DFT results

Compound & Space group & System & Theory & Remark & Result \\
\hline
SrCuV$_2$F$_{11}$ (strontium copper vanadium fluoride) & I4/m, no. 87 & - & PBE+U & - & cell length a 7.975 Å; unit cell dimension c 10.97 Å \\
KLi3S2 & R-3m & - & MACE-MPA-0 (machine-learned potential) & - & single-crystal elastic constant C44 6.18 GPa; polycrystalline Poisson's ratio ν (Hill average) 0.297; polycrystalline longitudinal sound velocity 4.895 km s⁻¹; transverse wave speed c$_T$ in a polycrystalline solid 2.629 km s⁻¹; Debye temperature from elastic wave velocities 328.4 K \\
Cd$_2$InBiO$_6$ (cadmium indium bismuth oxide) & R3, no. 146 & - & GW (G0W0 from r2SCAN) & - & calculated lowest direct bandgap 1.181 eV \\
Fe$_5$CoRh$_2$ intermetallic & I4/mmm, no. 139 & -2.25% biaxial strain parallel to (001) & DFT-r2SCAN & - & calculated electronic band gap 0.00 eV \\
Rb$_2$LiAlH$_6$ (rubidium lithium aluminum hydride) & Fm$\bar{3}$m, no. 225 & - & MACE-MPA-0 (machine-learned potential) & - & volume per atom 13.4 A^3/atom \\
Zr8Fe2InGa5 & I4/mmm & - & PET-OMat-S (machine-learned potential) & doubtful: it relaxed to a cell whose proportions differ from the given one's by over 8% & single-crystal elastic constant C44 37.04 GPa; polycrystalline Poisson's ratio ν (Hill average) 0.362; polycrystalline longitudinal sound velocity 4.460 km s⁻¹; transverse wave speed c$_T$ in a polycrystalline solid 2.073 km s⁻¹; Debye temperature from elastic wave velocities 261.3 K \\
IrPt$_{12}$Ga$_3$ intermetallic & P4/mmm, no. 123 & - & DFT-r2SCAN & doubtful: a missing or small moment may come from starting with too little spin, or none & maximum local spin moment 0.000 μB \\
Ta$_5$Rh intermetallic & Cmmm, no. 65 & +3% [100] uniaxial strain & DFT-PBEsol & - & volume per atom 17.0 A^3/atom \\
BaMoS3 & Pm-3m & - & PET-MAD-S 1.6 (machine-learned potential) & - & volume per atom 21.7 A^3/atom \\
MgAl$_2$Se$_4$ (magnesium aluminum selenide) & Ima2, no. 46 & ordered C2 structure & DFT-HSE06 & - & calculated electronic band gap 2.50 eV \\
C$_7$H$_5$NO$_5$ & P$\bar{1}$, no. 2 & -1.5% biaxial strain parallel to (001) & r2SCAN+D3(BJ) & - & effective mass of electrons 3.43 m0 \\
Mo$_4$Te$_7$Se & Cm, no. 8 & -1.2% biaxial strain parallel to (100) & DFT-r2SCAN & doubtful & reciprocal of the direction-averaged inverse hole effective mass 0.811 m0 \\
Cd$_4$PbTe$_5$ (cadmium lead telluride) & R$\bar{3}$m, no. 166 & - & DFT-HSE06 & doubtful: it includes the strain energy of another functional's geometry & E$_{form}$ -0.41 eV atom⁻¹ \\
PdNiInSn & P4mm & - & DFT-r2SCAN & - & average DOS within approximately ±0.2 eV of the Fermi level 0.362 states/eV per atom; mean Fermi velocity ⟨v$_F$⟩ 6.892 10⁵ m/s \\
high tridymite (silica) & - & under +1.2% shear between [1$\bar{1}$00] and [0001] & DFT-PBEsol & doubtful & reciprocal of the direction-averaged inverse hole effective mass 1.459 m0 \\
AuAg2In4 & C2/m & - & PET-OMAD-S (machine-learned potential) & - & G$_{VRH}$ 15.97 GPa; modulus of elasticity (Hill average) 44.46 GPa; polycrystalline Poisson's ratio ν (Hill average) 0.392; polycrystalline longitudinal sound velocity 3.079 km s⁻¹; transverse wave speed c$_T$ in a polycrystalline solid 1.298 km s⁻¹; Debye temperature from elastic wave velocities 156.4 K \\
NbCo$_2$Si (niobium cobalt silicide) & Fm$\bar{3}$m, no. 225 & - & DFT (LDA) & - & average DOS within approximately ±0.2 eV of the Fermi level 1.167 states/eV per atom; mean Fermi velocity ⟨v$_F$⟩ 1.876 10⁵ m/s; spin polarization near E$_F$ -49.29 %; maximum local spin moment 0.604 μB \\
W$_4$NbMo$_5$ intermetallic & P4/mmm, no. 123 & - & PET-OMat-S (machine-learned potential) & - & volume per atom 16.2 A^3/atom \\
Ba$_4$Mg$_8$SnBiAs$_6$ & I$\bar{4}$2m, no. 121 & - & DFT-r2SCAN & - & mass density 4.751 g/cc; average nearest-neighbour interatomic distance 2.897 Å; cell length a 7.274 Å; unit cell dimension c 20.10 Å; mean first-shell distance ⟨R⟩ for the Mg site 2.809 Å \\
TaSi$_5$CGe$_5$ & P3m1, no. 156 & - & DFT-r2SCAN & - & average DOS within approximately ±0.4 eV of the Fermi level 0.370 states/eV per atom \\
In2Ga2BAs5 & Cm & - & DFT-HSE06 & - & volume per atom 22.7 A^3/atom \\
Sn$_3$Ti$_2$SSe$_9$ & P3m1, no. 156 & at the lattice parameters of Sn$_3$Zr$_2$SSe$_9$ & DFT-HSE06 & - & calculated electronic band gap 0.83 eV \\
YLuCu$_2$In$_4$ intermetallic & Amm2, no. 38 & - & DFT-HSE06 & - & calculated electronic band gap 0.00 eV \\
Cd$_2$Hg$_4$S$_3$Se$_3$ & Cm, no. 8 & - & PET-MAD-S 1.6 (machine-learned potential) & - & bulk modulus B$_0$ 51 GPa \\